| Crystal | Space group | System | Theory | Remark | Result |
|---|---|---|---|---|---|
| ordered Cd$_{0.75}$Zn$_{0.25}$Se | P$\bar{4}$3m, cubic | antisite selenium on the zinc sublattice | DD-RSH-CAM | further charges may be stable | transition level above valence band (+2/+1) 0.45 eV; transition level below conduction band (+2/+1) 1.77 eV; transition level above valence band (+1/0) 0.73 eV; transition level below conduction band (+1/0) 1.49 eV; transition level above valence band (0/-2) 2.01 eV; transition level below conduction band (0/-2) 0.20 eV |
| lithium orthoantimonate | P2/c, monoclinic | lithium monovacancy, 2f position, fractional coordinates 0.5, 0.89, 0.25 | r²SCAN with HSE06 band edges | further charges may be stable | zero phonon line (electron capture at charge 0) 3.48 eV; relaxation energy (electron capture at charge 0) 1.39 eV; mean phonon energy (electron capture at charge 0) 63 meV; lower bound on the Huang Rhys factor (electron capture at charge 0) 22.3; classical barrier to nonradiative capture (electron capture at charge 0) 0.78 eV; emission peak if radiative (electron capture at charge 0) 2.09 eV |
| cesium tetraazidopalladate(II) | P2$_{1}$/c, monoclinic | carbon substitutional on nitrogen, position 4e, fractional coordinates 0.29, 0.63, 0.39, with the crystal's decomposition phases as atomic reservoirs | r²SCAN with HSE06 band edges | further charges may be stable | formation energy with Fermi level in mid gap 1.49 eV |
| GaSr$_{3}$N$_{3}$ | P6$_{3}$/m, hexagonal | nitrogen monovacancy | r²SCAN with HSE06 band edges | further charges may be stable | emission width at 300 K (electron capture at charge +2) 0.37 eV |
| GaMnRh$_{2}$ | Fm$\bar{3}$m, cubic | (100) facet, MnGa termination above 2 Rh | r2SCAN | - | work function 2.94 eV |
| GaMo4Se8 | F-43m | neutral Ga vacancy, Ga-rich | r2SCAN | - | unrelaxed formation energy 3.20 eV; change of net moment -3 μB |
| Pt$_{2}$PdZnO$_{6}$ | Cmmm, orthorhombic | (021) facet, 2 O termination above O, from the bulk band edges | HSE06 | - | electron affinity 4.60 eV |
| Cd4Te3Se | P-43m | Tb on Cd's site | r²SCAN+rVV10 with HSE06 band edges | 4f levels left out | transition level above valence band (+1/0) 1.43 eV; transition level below conduction band (+1/0) 0.01 eV |
| CuSi$_{2}$P$_{3}$ | Cc, monoclinic | antisite copper on the silicon sublattice, lattice site 4a (0.01 0.25 0.5), growth environment most favourable for its incorporation | r²SCAN with HSE06 band edges | further charges may be stable | formation energy with Fermi level in mid gap 1.36 eV |
| orthorhombic magnesium silicon nitride | - | (110) facet, MgN termination above Mg | r2SCAN | - | filled surface states above valence top 1.01 eV; empty surface states below conduction bottom 1.53 eV; tensile surface stress averaged over directions 1.1 N/m |
| ferric titanate | C2/c, monoclinic | (001) facet, O termination above Fe, from the bulk band edges | r²SCAN+U | - | ionization energy 7.15 eV |
| zirconium tin carbide MAX phase | - | (0001) facet, Zr termination above C and, on the other side, Sn termination above Zr | r2SCAN | - | mean surface energy 1.94 J/m²; mean tensile surface stress averaged over directions 2.0 N/m |